formula	space group	case	method	remark	principal ²⁵Mg hyperfine value (smallest in size) [MHz]	principal ²⁵Mg hyperfine value (middle in size) [MHz]	principal ²⁵Mg hyperfine value (largest in size) [MHz]
MgO	Fm-3m	Pd on Mg's site, charge +1, spin 1/2, about D4h symmetry, nucleus: Mg with 6 O at 2.07 to 2.15 Å, 3.01 Å from the atom with the most spin, mean of 8 alike	HSE06 hybrid DFT	the isotropic part lacks core polarization	0.35	0.66	0.74